## Ni2W (Immm)
PBEsol+SOC results
density of states within about 0.2 eV of the Fermi level: 0.609 states/eV per atom